We ran r²SCAN, quasi-harmonic to first order on TiRhSi [Pnma] and found that its mean linear thermal expansion at 300 K by r2SCAN is 8.0 10⁻⁶/K, its mean linear thermal expansion from 300 to 1000 K by r2SCAN is 8.8 10⁻⁶/K, its mean Grüneisen parameter at 300 K by r2SCAN is 1.81 and its thermal pressure coefficient at 300 K by r2SCAN is 4.73 MPa/K.